Computed values

Calculations on La3Zn2Si (space group Cmmm) with DFT-PBEsol yield a density of 6.415 g/cm^3, a mean distance to the closest neighbouring atom of 3.127 Å, a length of lattice vector a of 5.208 Å, a unit-cell parameter b of 15.79 Å, a lattice constant c of 3.623 Å and an average distance from the Si site to its 8 nearest neighbors of 3.137 Å. With DFT-PBEsol, we obtain for TlGaCl$_6$ (space group R-3, No. 148) an elastic constant C$_{33}$ of 62.64 GPa, an elastic constant C$_{44}$ of 21.60 GPa, a highest Γ-point phonon frequency of the simulation cell of 288.2 cm⁻¹, a Hill-averaged Poisson ratio of 0.253, an isotropic aggregate V$_P$ of 3.403 km s⁻¹ and a polycrystalline shear wave velocity of 1.958 km s⁻¹. With DFT (r2SCAN), we obtain for In$_5$B$_2$AsSb$_6$ (space group R3m, No. 160) a density of 5.677 g/cm^3, a mean distance to the closest neighbouring atom of 2.568 Å, a length of lattice vector a of 4.332 Å, a lattice constant c of 75.64 Å and an average distance from the B site to its 4 nearest neighbors of 2.485 Å. Calculations on SrLa$_2$ (space group I4/mmm, No. 139) with PET-OMat-S (machine-learned potential) yield a volume of 42 A^3/atom. With DFT (r2SCAN), we obtain for MgCd$_3$Te$_4$ (space group Pmm2, No. 25) a wavenumber of the lowest-lying optical phonon at the Brillouin zone centre (negative if imaginary) of 33.77 cm⁻¹, a ⟨ε$_∞$⟩ of 6.711 and a long-wavelength index of refraction (isotropic average) of 2.591. With DFT (r2SCAN), we obtain for BaMgAg$_2$Al$_2$ (space group P-3m1, No. 164) (remark: without LO-TO splitting) a maximum zone-center phonon frequency (no LO-TO splitting) of 267 cm⁻¹. With revPBE0, we obtain for Ba$_4$PI$_4$Br (space group C2/m, No. 12) (+1.6% biaxial strain in the (100) plane) a calculated energy gap of 3.2 eV. Calculations on rhombohedral BaTiO$_3$ (space group R3m, No. 160) (-0.8% uniaxial strain along [1-100]) with PET-OMat-S+D3(BJ) (machine-learned potential) yield a strain energy of 0.438 meV/atom and an applied uniaxial stress (σ > 0 for tension) of -1.298 GPa.